Computed values

1. FeLi$_{2}$I$_{4}$ in P$\bar{4}$2m, No. 111: r2SCAN+rVV10 density 4.01 g/cm³, energy above competing phases 45 meV/atom, cohesive energy 2.88 eV/atom
2. Ta4PtB2 in Cmmm: DFT (PBE) density 15.88 g/cm³, energy above competing phases 141 meV/atom, cohesive energy 7.77 eV/atom, states at Fermi level 0.79 per eV per atom
3. PdNiTl$_{2}$F$_{6}$ in Fm$\bar{3}$m, No. 225: r2SCAN+U density 7.75 g/cm³, energy above competing phases 0 meV/atom
4. AgAsF6 in R-3: r2SCAN+U density 4.40 g/cm³, energy above competing phases -118 meV/atom
5. VFeO$_{3}$F in Cc, No. 9: r2SCAN+U density 4.54 g/cm³ [measured: VFeO3F (rutile, P42/mnm): density = 4.65 g/cm³ (X-ray density, X-ray cell)]
6. PbS (lead monosulfide) in R3m, No. 160: DFT (PBE) density 4.62 g/cm³, energy above competing phases 103 meV/atom, cohesive energy 3.45 eV/atom [measured: PbS (Fm-3m): cohesive energy = 574.2 kJ/mol, or 2.976 eV per atom (298 K); PbS (cubic, Fm-3m): density = 7500 kg/m³ (299 K)]
7. CuNi2Cl6 in C2/m: r2SCAN+rVV10 density 3.67 g/cm³, energy above competing phases 20 meV/atom, cohesive energy 3.42 eV/atom
8. B-type yttrium sesquioxide: DFT (PBE) density 5.37 g/cm³, cohesive energy 7.08 eV/atom [measured: density = 5.43 g/cm³ (monoclinic); Y2O3 (Ia-3): cohesive energy = 7.257 eV per atom (heats of formation)]
9. RuNi$_{2}$Li$_{3}$O$_{6}$ in C2/m, No. 12: r2SCAN+U density 5.25 g/cm³
10. Sc3Pt4Si4 in Immm: DFT (PBEsol) density 9.75 g/cm³, states at Fermi level 0.35 per eV per atom
11. ZnBeCaAs$_{2}$ in P3m1, No. 156: r2SCAN+rVV10 density 4.58 g/cm³, energy above competing phases 43 meV/atom, cohesive energy 3.52 eV/atom
12. FeMo2O4 in I41/amd: r2SCAN+U density 6.07 g/cm³
13. WSeS (tungsten sulfide selenide) in R3m, No. 160: r2SCAN+D4 density 8.40 g/cm³, energy above competing phases 8 meV/atom
14. GaTl$_{3}$F$_{6}$ in R$\bar{3}$, No. 148: DFT (PBE) density 6.89 g/cm³, energy above competing phases 1 meV/atom, cohesive energy 3.72 eV/atom
15. Ta$_{2}$ScO$_{6}$Br in Cmcm, No. 63: r2SCAN+rVV10 density 6.46 g/cm³, cohesive energy 6.97 eV/atom, states at Fermi level 0.041 per eV per atom
16. AlO(OH) (aluminium oxide hydroxide) in I2$_{1}$2$_{1}$2$_{1}$, No. 24: DFT (PBE) density 1.78 g/cm³, energy above competing phases 138 meV/atom, cohesive energy 5.13 eV/atom [measured: AlO(OH) (phase not stated): density = 3.014 g/cm³]